DFT results

* Cd2HgZnS4 (P-4m2): PBEsol bulk modulus 65 GPa
* monoclinic Zn₅Se₃STe (Cm): Stillinger-Weber (force field) bulk modulus 75 GPa
* trigonal SbAuNiSn (P3m1): HSE06 bulk modulus 103 GPa
* orthorhombic HfPdSn (Cmcm): PBEsol bulk modulus 147 GPa